Simulation summary

Within WC, Cd substituting for Al in LiAlSi (P4/nmm) (25% Cd) is found to have a D(E) averaged from about 0.4 eV below to about 0.4 eV above EF of 0.214 states/eV per atom.

Lu2AlGaO6 (R3) was studied in PBE+D3(BJ) (remark: doubtful: it includes the strain energy of another functional's geometry), where its mixing energy relative to LuAlO3 and LuGaO3 in the R3c structure equals 9.209 meV atom⁻¹.